Simulation summary

Compound; Case; Functional; Remark; Total electron impact ionisation cross-section at 12 eV [Å²]; Total electron impact ionisation cross-section at 15 eV [Å²]; Total electron impact ionisation cross-section at 20 eV [Å²]; Total electron impact ionisation cross-section at 30 eV [Å²]; Total electron impact ionisation cross-section at 50 eV [Å²]; Total electron impact ionisation cross-section at 70 eV [Å²]
gaseous ZnCl2; name: zinc dichloride; binary-encounter-Bethe (BEB) theory on Hartree-Fock orbitals with an ωB97M-V threshold; not checked against measurements; 0.0438; 1.13; 3.31; 6.03; 8.33; 8.81
gaseous Si(OEt)4; name: tetraethoxysilane (TEOS); binary-encounter-Bethe (BEB) theory on Hartree-Fock orbitals with an ωB97M-V threshold; not checked against measurements; 0.365; 2.12; 7.78; 17.4; 26.3; 28.9
gaseous AuCl3; name: gold trichloride; binary-encounter-Bethe (BEB) theory on Hartree-Fock orbitals with an ωB97M-V threshold; "not checked against measurements; Hartree-Fock's electronic state may differ from DFT's"; 0.211; 1.57; 4.63; 9.07; 12.8; 13.7
gaseous PtOF; name: fluorooxoplatinum; binary-encounter-Bethe (BEB) theory on Hartree-Fock orbitals with an ωB97M-V threshold; "not checked against measurements; its ionization threshold is unsure; Hartree-Fock's electronic state may differ from DFT's; a ground state's spin is unsure"; 0.0336; 0.472; 1.78; 4.05; 6.22; 6.99
gaseous MoF5(NHtBu); name: (tert-butylamido)pentafluoromolybdenum; binary-encounter-Bethe (BEB) theory on Hartree-Fock orbitals with an ωB97M-V threshold; "not checked against measurements; Hartree-Fock's electronic state may differ from DFT's"; 0.132; 0.536; 3.07; 9.21; 15.7; 18.1
gaseous BH3(NH3); name: amminetrihydridoboron; binary-encounter-Bethe (BEB) theory on Hartree-Fock orbitals with an ωB97M-V threshold; not checked against measurements; 0.391; 1.31; 2.68; 4.79; 6.31; 6.55
gaseous OsOF4; name: tetrafluorooxoosmium; binary-encounter-Bethe (BEB) theory on Hartree-Fock orbitals with an ωB97M-V threshold; "not checked against measurements; its ionization threshold is unsure; Hartree-Fock's electronic state may differ from DFT's"; 0.0224; 0.178; 0.716; 3.25; 6.27; 7.65
gaseous Ga(OMe)3; name: trimethoxogallium; binary-encounter-Bethe (BEB) theory on Hartree-Fock orbitals with an ωB97M-V threshold; not checked against measurements; 0.320; 1.45; 4.26; 9.11; 13.7; 15.2
gaseous SnF3(NH2); name: amidotrifluorotin; binary-encounter-Bethe (BEB) theory on Hartree-Fock orbitals with an ωB97M-V threshold; not checked against measurements; 0.0347; 0.277; 1.16; 3.66; 6.28; 7.33
gaseous WF2Cl4; name: tetrachlorodifluorotungsten; binary-encounter-Bethe (BEB) theory on Hartree-Fock orbitals with an ωB97M-V threshold; "not checked against measurements; Hartree-Fock's electronic state may differ from DFT's"; 0.0496; 0.994; 4.32; 9.82; 14.8; 16.2
gaseous CF3C≡CF; name: tetrafluoropropyne; binary-encounter-Bethe (BEB) theory on Hartree-Fock orbitals with an ωB97M-V threshold; not checked against measurements; 0.0170; 0.484; 1.29; 3.53; 6.32; 7.52
gaseous Sc(OH)3; name: trihydroxoscandium; binary-encounter-Bethe (BEB) theory on Hartree-Fock orbitals with an ωB97M-V threshold; "not checked against measurements; Hartree-Fock's electronic state may differ from DFT's"; 0.0906; 0.857; 2.57; 5.21; 7.66; 8.55
gaseous AlMe2(OCH2CF3); name: dimethyl(2,2,2-trifluoroethoxo)aluminium; binary-encounter-Bethe (BEB) theory on Hartree-Fock orbitals with an ωB97M-V threshold; not checked against measurements; 0.270; 1.09; 3.89; 8.98; 13.9; 15.5
gaseous ZrCl4(NHMe2); name: tetrachloro(dimethylamine)zirconium; binary-encounter-Bethe (BEB) theory on Hartree-Fock orbitals with an ωB97M-V threshold; "not checked against measurements; Hartree-Fock's electronic state may differ from DFT's"; 0.279; 2.40; 7.89; 15.5; 21.8; 23.2
gaseous Al(vinyl)Cl2; name: dichloro(vinyl)aluminium; binary-encounter-Bethe (BEB) theory on Hartree-Fock orbitals with an ωB97M-V threshold; not checked against measurements; 0.166; 1.58; 4.79; 9.15; 12.6; 13.2
gaseous Ga(CF3)3; name: tris(trifluoromethyl)gallium; binary-encounter-Bethe (BEB) theory on Hartree-Fock orbitals with an ωB97M-V threshold; not checked against measurements; 0.0280; 0.374; 1.22; 5.16; 10.4; 13.0